First-principles data

1. Sb3GaPAs3 (#25): PET-OMAD-S (machine-learned potential) mean atomic volume 24 A^3/atom